First-principles data

Formula	Space group	System	Method	Polycrystalline P-wave velocity [km/s]	v_t (polycrystal) [km/s]	θ_D from elastic constants [K]
Cs₂AgScF₆	Fm-3m	lattice fixed to that of Cs₂AgGaF₆	MACE-MPA-0 (machine-learned potential)	3.790	1.763	224.8